Computed values

Q: What does DD-RSH-CAM give for Al on Mg's site in Cu2MgSiSe4 (Pmn21)?
A: The zero phonon line (hole capture at charge 0) is 2.39 eV, the relaxation energy (hole capture at charge 0) is 0.32 eV, the mean phonon energy (hole capture at charge 0) is 32 meV, the lower bound on the Huang Rhys factor (hole capture at charge 0) is 10.2, the classical barrier to nonradiative capture (hole capture at charge 0) is 3.34 eV and the emission peak if radiative (hole capture at charge 0) is 2.07 eV.

Q: What does DFT-HSE06 give for V vacancy in Sr2VN3 (C2/c)?
A: The transition level above valence band (+3/+1) is 0.87 eV, the transition level below conduction band (+3/+1) is 1.66 eV, the transition level above valence band (+1/0) is 1.79 eV and the transition level below conduction band (+1/0) is 0.75 eV.

Q: What does r2SCAN+rVV10 give for the (0 1 0) monoclinic BaAs2 surface (Pc) (terminated by a half layer of Ba over As, from the bulk band edges)?
A: The ionization energy is 2.87 eV.

Task: estimate the DFT-r2SCAN result for trigonal Bi2SrO6 (P-31m).
Answer: theoretical band gap 1.77 eV
In experiments on Bi2SrO6 (P-31m), the optical gap is 2.0 eV (diffuse reflectance).

Task: estimate the r2SCAN with HSE06 band edges result for Ga vacancy in In3GaP4 (P-43m).
Answer: emission width at 300 K (hole capture at charge -3) 0.20 eV

Q: What does r2SCAN+rVV10 with HSE06 band edges give for V_In in tetragonal InCd2AgSe4 (I-42m) (in the growth that favours it most) (remark: further charges may be stable)?
A: The formation energy with Fermi level in mid gap is 2.37 eV.

Task: estimate the DFT-r2SCAN result for the (1 0 5) tetragonal Sn2Ba3 surface (P4_32_12) (terminated by BaSn over Ba2Sn).
Answer: outer atoms move out from slab middle (Sn) -0.37 Å and outer atoms move out from slab middle (Ba) 0.12 Å

Task: estimate the DFT-HSE06 result for V_Te in tetragonal ordered CdTe0.5Se0.5 (I-42d) (remark: further charges may be stable).
Answer: transition level above valence band (+2/0) 1.12 eV and transition level below conduction band (+2/0) 0.35 eV